Calculated properties

MnLi2TeO6 [R3], vanadium at the tellurium position, 1 in every 4 substituted | DFT-HSE06 (remark: doubtful: the run may have ended in a false, metastable or unconverged electronic or spin state) | theoretical largest energy gap near the Fermi level: 2.077 eV | theoretical occupied-unoccupied gap: 0.000 eV
VTi3Te6 [R-3], neutral tellurium antisite on the titanium site (7-fold site), relative to the pure elements, supercell of 30 atoms | DFT-PBEsol | E_f: 3.47 eV
Ni3CaSr [P3m1] | PET-OMat-S (machine-learned potential) | min. optical phonon freq. at Γ (imag. as negative): 64.14 cm^-1
Co2ZnAl3 [P4/mmm], (110) surface, 4.0 Å film | r²SCAN+rVV10 | surface energy: 1.80 J/m2
TiCl3 [C2/c], nanosheet, number of layers: 1 | DFT-r2SCAN | maximum atom-resolved spin moment: 0.878 μB
NbSc2LiN4 [Fmm2] | DFT-r2SCAN | a: 6.215 Å | cell length b: 9.043 Å | unit cell dimension c: 6.221 Å
L12 SnNi3 [Pm-3m], silver at the nickel position, 1 in every 24 substituted | HISS | DOS near EF (about ±0.4 eV): 0.279 states/eV per atom
Ga3PAs2 [C2/m] | DFT-PBEsol | theoretical VBM–CBM gap: 0.00 eV
hexagonal La2O3 [P-3m1], Sc substituting for La, 1 in 18 | DFT-r2SCAN | a: 3.913 Å | unit cell dimension c: 6.152 Å | average nearest-neighbor distance at the 7-coordinate dopant site: 2.556 Å | change in average atomic volume: -0.730 %
CoNiCu [P4mm] | EAM (force field) | min. optical phonon freq. at Γ (imag. as negative): 99.47 cm^-1
TaNb4Se2S2 [C2/m], (001) surface, 20.8 Å film | BEEF-vdW | WF: 4.38 eV
Cu4IrNb [F-43m], palladium at the copper position, 1 in every 16 substituted | rMS-RPBEl | DOS near EF (about ±0.4 eV): 0.415 states/eV per atom